First-principles data

At the r²SCAN+rVV10 level, an Al atom (in CH3AlCl; bonded to C and Cl, and to 2 O of the surface) of reacted AlMe2Cl (split into CH3AlCl (on Ga and O) and CH3 (on Ga)) on bare β-Ga2O3(010) (coverage 0.73 per nm²) (remark: the surface is metastable, as it has a lower form; other products may be lower) shows a d(Al–C) of 1.93 angstrom, a d(Al–Cl) of 2.25 angstrom, a shortest Al–O bond length to the surface of 1.76 angstrom, a longest Al–O bond length to the surface of 1.82 angstrom and a z coordinate relative to the highest non-hydrogen atom of the slab without adsorbate of 1.3 angstrom. At the r²SCAN+rVV10 level, an Al atom (in CH3AlCl; bonded to C and Cl, and to 3 O of the surface) of the adsorbed product of the step O-H* + AlMe2Cl → O-AlMeCl* + CH4 on surface-hydroxylated m-HfO2(001) (7.6 OH_br/nm²) (adsorption density 0.95 nm⁻²) (remark: the product may have lower forms) shows a d(Al–C) of 1.96 angstrom, a d(Al–Cl) of 2.36 angstrom, a shortest Al–O bond length to the surface of 1.82 angstrom, a longest Al–O bond length to the surface of 1.98 angstrom and a z coordinate relative to the highest non-hydrogen atom of the slab without adsorbate of 0.7 angstrom.